r²SCAN run on Al7BN8 [Cm, monoclinic], Ni_{Al} center, atomically ordered alloy, substitution at the 4b Wyckoff site, 4 neighbouring N atoms, average site–N distance 1.90 Å (remark: this charge state isn't settled) finished: Bader charge on Ni for defect charge state q = +2 = 0.95 e
r2SCAN+rVV10 run on (10-14) surface of NiCl2 with one extra NiCl2 unit, added Ni atom (originally bonded to 4 Cl) carrying 1 Br (the surface has 1 Cl fewer), cell area 1.44 nm² finished: Ni Bader charge = 1.00 e, displacement of the Ni atom away from the surface = 0.70 Å, shortest surface bond of the Ni atom = 2.14 Å, number of bonds still linking the Ni atom to the surface = 2